Simulation summary

Calculations on gaseous VBr2 (name: vanadium dibromide) with r2SCAN-D4//ωB97X-D3(BJ) (remark: not checked against measurements) yield an IP_vert of 9.00 eV, an IP_ad of 8.57 eV, a vertical electron affinity (VEA) of 1.63 eV, an AEA of 1.75 eV and a negative-ion vertical detachment energy of 1.98 eV.
Calculations on gaseous H2CS (name: thioformaldehyde) with B2GP-PLYP-D3(BJ)//ωB97X-D3(BJ) yield an IP_vert of 9.28 eV and an IP_ad of 9.24 eV.
With PBE0-D3(BJ)//ωB97X-D3(BJ), we obtain for gaseous RuCpH (name: (cyclopentadienyl)hydridoruthenium) (remark: not checked against measurements) an IP_vert of 7.30 eV, an IP_ad of 7.04 eV and a vertical electron affinity (VEA) of 0.40 eV.
Calculations on gaseous HfCpMe (name: (cyclopentadienyl)(methyl)hafnium) with CCSD(T)//ωB97X-D3(BJ) (remark: not checked against measurements) yield an IP_vert of 6.41 eV, an IP_ad of 6.10 eV, a vertical electron affinity (VEA) of 0.53 eV, an AEA of 0.57 eV and a negative-ion vertical detachment energy of 0.56 eV.